Simulation summary

compound; symmetry; case; theory; result
rhombohedral RbSrAs; R-3m; element: Sr; a learned potential, harmonic, on a structure that the potential relaxed and DFT didn't; "lowest zone-center optical phonon frequency (MLIP, imaginary shown as negative) 59 cm-1; highest zone-centre mode wavenumber from an ML force field neglecting LO/TO splitting 150 cm-1; lowest vibrational wavenumber among modes that double the unit cell (machine-learned force field, negative when imaginary) 27 cm-1; most negative phonon frequency (MLIP, 0 if no imaginary modes) 0 cm-1; maximum phonon frequency (machine-learning potential) 173 cm-1; average vibrational frequency calculated with a machine-learned force field 99 cm-1"
kalistrontite (K2Sr(SO4)2); -; -; a learned potential, harmonic, on a structure that the potential relaxed and DFT didn't; "lowest zone-center optical phonon frequency (MLIP, imaginary shown as negative) -19 cm-1; highest zone-centre mode wavenumber from an ML force field neglecting LO/TO splitting 1172 cm-1; lowest vibrational wavenumber among modes that double the unit cell (machine-learned force field, negative when imaginary) -38 cm-1; most negative phonon frequency (MLIP, 0 if no imaginary modes) -38 cm-1; maximum phonon frequency (machine-learning potential) 1229 cm-1"
orthorhombic CsAgZrSe3; Cmcm; element: Cs; a learned potential, harmonic, on a structure that the potential relaxed and DFT didn't; "lowest zone-center optical phonon frequency (MLIP, imaginary shown as negative) -75 cm-1; highest zone-centre mode wavenumber from an ML force field neglecting LO/TO splitting 227 cm-1; lowest vibrational wavenumber among modes that double the unit cell (machine-learned force field, negative when imaginary) -74 cm-1; most negative phonon frequency (MLIP, 0 if no imaginary modes) -75 cm-1; maximum phonon frequency (machine-learning potential) 243 cm-1"
tetragonal LaRh2Sb2; P4/nmm; element: La; a learned potential, harmonic, on a structure that the potential relaxed and DFT didn't; "lowest zone-center optical phonon frequency (MLIP, imaginary shown as negative) 61 cm-1; highest zone-centre mode wavenumber from an ML force field neglecting LO/TO splitting 246 cm-1; lowest vibrational wavenumber among modes that double the unit cell (machine-learned force field, negative when imaginary) 33 cm-1; most negative phonon frequency (MLIP, 0 if no imaginary modes) 0 cm-1; maximum phonon frequency (machine-learning potential) 247 cm-1; average vibrational frequency calculated with a machine-learned force field 138 cm-1"
rhombohedral Ba2PbMoO6; R3; -; a learned potential, harmonic, on a structure that the potential relaxed and DFT didn't; "lowest zone-center optical phonon frequency (MLIP, imaginary shown as negative) 52 cm-1; highest zone-centre mode wavenumber from an ML force field neglecting LO/TO splitting 766 cm-1; lowest vibrational wavenumber among modes that double the unit cell (machine-learned force field, negative when imaginary) -18 cm-1; most negative phonon frequency (MLIP, 0 if no imaginary modes) -23 cm-1; maximum phonon frequency (machine-learning potential) 784 cm-1"
orthorhombic Cs2GeI3Cl; Cmc21; -; a learned potential, harmonic, on a structure that the potential relaxed and DFT didn't; "lowest zone-center optical phonon frequency (MLIP, imaginary shown as negative) 28 cm-1; highest zone-centre mode wavenumber from an ML force field neglecting LO/TO splitting 243 cm-1; lowest vibrational wavenumber among modes that double the unit cell (machine-learned force field, negative when imaginary) 8 cm-1; most negative phonon frequency (MLIP, 0 if no imaginary modes) 0 cm-1; maximum phonon frequency (machine-learning potential) 270 cm-1; average vibrational frequency calculated with a machine-learned force field 75 cm-1"
rhombohedral Ca3B2N4; R-3m; -; a learned potential, harmonic, on a structure that the potential relaxed and DFT didn't; "lowest zone-center optical phonon frequency (MLIP, imaginary shown as negative) 86 cm-1; highest zone-centre mode wavenumber from an ML force field neglecting LO/TO splitting 1760 cm-1; lowest vibrational wavenumber among modes that double the unit cell (machine-learned force field, negative when imaginary) 66 cm-1; most negative phonon frequency (MLIP, 0 if no imaginary modes) 0 cm-1; maximum phonon frequency (machine-learning potential) 1829 cm-1; average vibrational frequency calculated with a machine-learned force field 467 cm-1"
RaGe2Br6; P4/mmm; -; PET-MAD, harmonic (on a structure that the potential relaxed and DFT didn't); "lowest zone-center optical phonon frequency (MLIP, imaginary shown as negative) -43 cm-1; highest zone-centre mode wavenumber from an ML force field neglecting LO/TO splitting 173 cm-1; lowest vibrational wavenumber among modes that double the unit cell (machine-learned force field, negative when imaginary) -61 cm-1; most negative phonon frequency (MLIP, 0 if no imaginary modes) -61 cm-1; maximum phonon frequency (machine-learning potential) 208 cm-1"